{"formula": "La₅YO₉", "sg": "No. 146", "xc": "WC", "average volume per atom [Å³ per atom]": 15.6}
{"formula": "CoNi3Si8", "sg": "Pm-3m", "case": "+1.5% biaxial strain in the (001) plane, other dimensions held", "xc": "GGA-PBEsol", "nearest-neighbor distance averaged over all atoms [Å]": 2.330, "minimum distance from Ni to its nearest neighbors [Å]": 2.348, "longest center-to-vertex distance in the Ni coordination polyhedron [Å]": 2.350}
{"formula": "barium indium tantalate", "sg": "No. 123", "xc": "GGA-PBEsol", "incompressibility [GPa]": 151}
{"formula": "CoCu", "sg": "No. 65", "xc": "GGA-PBE", "DOS near E_F (about ±0.2 eV) [states/eV per atom]": 0.995, "mean magnitude of the group velocity on the Fermi surface [10⁵ m/s]": 3.283, "spin polarization near the Fermi level [%]": -67.60, "largest local spin magnetic moment μ_spin [μB]": 1.740}